First-principles data

Within r²SCAN, Zr7Te12 (No. 156) is found to have an enthalpy of formation of -1.04 eV/atom.